First-principles data

DFT (r2SCAN) predicts that La5Ir2Pt2 in Cmce has a reflectance (450 nm) of 48 %, a reflectance (550 nm) of 50 %, a reflectance (633 nm) of 56 % and a reflectance (650 nm) of 56 %.
DFT (r2SCAN) gives MgCuAl in Cmcm a formation energy of -0.16 eV per atom.
r2SCAN+rVV10 predicts that C16H28N10O10Zn in P-1 has a mean electron effective mass of 18.00 electron masses.
DFT (r2SCAN) predicts that Ca2HfTiAs4 in P2/m has an interband ε2 (3 eV) of 12 and an interband ε2 (5 eV) of 9.3.
r2SCAN+rVV10 gives bis(thiourea) cadmium thiocyanate in P-1 a distance to the next valence band of 0.01 eV.
DFT (r2SCAN) predicts that SrTiSiO5 in C2/c has a shear modulus of 60.6 GPa, a Young's modulus of 159 GPa, a Poisson ratio of 0.31, a density of 4.15 g/cm³, a hydrostatic bulk modulus of 137 GPa and a universal anisotropy index of 3.7.
DFT (r2SCAN) predicts that Ho5Ir3 in P4/ncc has a nearest neighbours (Ho–Ir) of 2.82 Å.
DFT (r2SCAN) gives the 193Ir Mössbauer spectrum of TiIrCu in Cmcm an isomer shift against Ir metal (Ir) of 1.85 mm/s.